With DFT-PBEsol, we obtain for monoclinic CuIrPt2Ni4Al8 (C2/m) a formation enthalpy of -0.72 eV/atom.
With r2SCAN+D3(BJ)+SOC, we obtain for KZrF5 (Immm) (remark: doubtful: it includes the strain energy of another functional's geometry) a formation enthalpy of -3.76 eV/atom.
With DFT (LDA), we obtain for monoclinic Sc6S5 (C2/m) (remark: doubtful: it includes the strain energy of another functional's geometry) a formation enthalpy of -2.03 eV/atom.
With DFT (r2SCAN), we obtain for Mg5Bi (P-62m) a formation enthalpy of -0.01 eV/atom.